Computed values

[r2SCAN meta-GGA] Zr4YN4 (I4/m): rms Fermi velocity = 5.23 10⁵ m/s, plasma frequency along the a axis = 3.63 eV, b-axis plasma frequency = 3.63 eV, plasma frequency for light polarized along c = 4.84 eV
[r2SCAN meta-GGA] Ga3IrY2 (Cm): rms Fermi velocity = 4.40 10⁵ m/s, plasma frequency along the a axis = 3.35 eV, b-axis plasma frequency = 4.74 eV, plasma frequency for light polarized along c = 3.25 eV
[r2SCAN meta-GGA] B33 AlZr: rms Fermi velocity = 5.12 10⁵ m/s, plasma frequency along the a axis = 6.06 eV, b-axis plasma frequency = 3.34 eV, plasma frequency for light polarized along c = 3.56 eV
[r2SCAN meta-GGA] CuPt3Y2 (P6_3/mmc): rms Fermi velocity = 4.36 10⁵ m/s, plasma frequency along the a axis = 2.74 eV, b-axis plasma frequency = 2.74 eV, plasma frequency for light polarized along c = 4.13 eV
[r2SCAN meta-GGA] Cu4YP3 (P4/nmm): rms Fermi velocity = 5.88 10⁵ m/s, plasma frequency along the a axis = 3.08 eV, b-axis plasma frequency = 3.08 eV, plasma frequency for light polarized along c = 2.66 eV
[r2SCAN meta-GGA] ZrNiIr (Imma): rms Fermi velocity = 2.88 10⁵ m/s, plasma frequency along the a axis = 3.98 eV, b-axis plasma frequency = 3.75 eV, plasma frequency for light polarized along c = 3.74 eV
[r2SCAN meta-GGA] Nb12GaSn3 (Pmmm): rms Fermi velocity = 2.08 10⁵ m/s, plasma frequency along the a axis = 3.05 eV, b-axis plasma frequency = 2.98 eV, plasma frequency for light polarized along c = 3.09 eV
[r2SCAN meta-GGA] Zr2BS (R-3m): rms Fermi velocity = 7.08 10⁵ m/s, plasma frequency along the a axis = 5.67 eV, b-axis plasma frequency = 5.67 eV, plasma frequency for light polarized along c = 2.91 eV
[r2SCAN meta-GGA] AuNiHf (Pnma): rms Fermi velocity = 4.03 10⁵ m/s, plasma frequency along the a axis = 3.47 eV, b-axis plasma frequency = 4.42 eV, plasma frequency for light polarized along c = 2.63 eV
[r2SCAN meta-GGA] Zn3Sr2Ge (Pmm2): rms Fermi velocity = 5.72 10⁵ m/s, plasma frequency along the a axis = 4.15 eV, b-axis plasma frequency = 3.71 eV, plasma frequency for light polarized along c = 4.25 eV
[r2SCAN meta-GGA] Ba2Nb5O9 (P4/mmm): rms Fermi velocity = 5.75 10⁵ m/s
[r2SCAN meta-GGA] TaW3 (Fm-3m): rms Fermi velocity = 8.44 10⁵ m/s, plasma frequency along the a axis = 6.94 eV, b-axis plasma frequency = 6.94 eV, plasma frequency for light polarized along c = 6.94 eV
[r2SCAN meta-GGA] Al3Co2 (I4/mmm): rms Fermi velocity = 5.06 10⁵ m/s, plasma frequency along the a axis = 4.43 eV, b-axis plasma frequency = 4.43 eV, plasma frequency for light polarized along c = 1.48 eV
[r2SCAN meta-GGA] Ag3In2 (P-3m1): rms Fermi velocity = 11.74 10⁵ m/s, plasma frequency along the a axis = 6.59 eV, b-axis plasma frequency = 6.59 eV, plasma frequency for light polarized along c = 6.30 eV
[r2SCAN meta-GGA] AlZnNi2 (Fm-3m): rms Fermi velocity = 6.78 10⁵ m/s, plasma frequency along the a axis = 7.16 eV, b-axis plasma frequency = 7.16 eV, plasma frequency for light polarized along c = 7.16 eV
[r2SCAN meta-GGA] SnOsSc2 (P4/mmm): rms Fermi velocity = 7.17 10⁵ m/s, plasma frequency along the a axis = 3.72 eV, b-axis plasma frequency = 3.72 eV, plasma frequency for light polarized along c = 4.36 eV
[r2SCAN meta-GGA] GaHfCu2 (Fm-3m): rms Fermi velocity = 8.61 10⁵ m/s, plasma frequency along the a axis = 5.97 eV, b-axis plasma frequency = 5.97 eV, plasma frequency for light polarized along c = 5.97 eV
[r2SCAN meta-GGA] Sc2Ge3 (Immm): rms Fermi velocity = 5.44 10⁵ m/s, plasma frequency along the a axis = 3.79 eV, b-axis plasma frequency = 5.77 eV, plasma frequency for light polarized along c = 3.11 eV
[r2SCAN meta-GGA] In4PtSr (Cmcm): rms Fermi velocity = 8.03 10⁵ m/s, plasma frequency along the a axis = 5.61 eV, b-axis plasma frequency = 3.83 eV, plasma frequency for light polarized along c = 4.83 eV
[r2SCAN meta-GGA] Al2AuSc (Cmcm): rms Fermi velocity = 5.34 10⁵ m/s, plasma frequency along the a axis = 3.35 eV, b-axis plasma frequency = 3.88 eV, plasma frequency for light polarized along c = 3.54 eV
[r2SCAN meta-GGA] AuPd4 (I4/m): rms Fermi velocity = 3.63 10⁵ m/s, plasma frequency along the a axis = 5.17 eV, b-axis plasma frequency = 5.17 eV, plasma frequency for light polarized along c = 5.07 eV
[r2SCAN meta-GGA] V3C (Cmcm): rms Fermi velocity = 3.80 10⁵ m/s, plasma frequency along the a axis = 3.92 eV, b-axis plasma frequency = 4.12 eV, plasma frequency for light polarized along c = 3.84 eV
[r2SCAN meta-GGA] ZrTe2 (P-3m1): rms Fermi velocity = 4.95 10⁵ m/s, plasma frequency along the a axis = 2.64 eV, b-axis plasma frequency = 2.64 eV, plasma frequency for light polarized along c = 1.53 eV, mean in-plane plasma energy ħω_p from r²SCAN = 2.64 eV
[r2SCAN meta-GGA] Tc2Si (I4/mmm): rms Fermi velocity = 6.53 10⁵ m/s, plasma frequency along the a axis = 6.62 eV, b-axis plasma frequency = 6.62 eV, plasma frequency for light polarized along c = 5.19 eV